Calculated properties

* one added water molecule, intact or split into two hydroxyls, in amorphous Ga-Zn oxide (Ga:Zn = 5:1): HISS (remark: a learned potential made the glass; not checked against measurements, and a related check on crystals missed) standard deviation over sites beside voids of the energy as two hydroxyls less that as the whole molecule 0.36 eV